DFT results

compound; space group; theory; calculated band gap [eV]
EuI3O9; P21/c; HSE06; 3.0